DFT results

When the reaction MoOF4 → MoOF4* (between the inhibitors) at a full inhibitor layer of butanethiol (bound by BuSH → C4H9S* + ½ H2; 5.9 per nm²), less one molecule per cell, on bare Mo(110) surface (supercell area of 1.54 nm²) is calculated with r2SCAN+rVV10 (remark: not checked against measurements; other bonds change too; the inhibitors move aside, over an unknown barrier), the reaction energy from the separated reactants to the adsorbed products is -3.35 eV. When N2H4* + O* -> NH2NH* + OH* on Ru (10-15) is calculated with optB88-vdW//rev-vdW-DF2 (remark: not checked against measurements), the reaction energy relative to isolated adsorbed species, without coadsorbate interactions is -0.14 eV.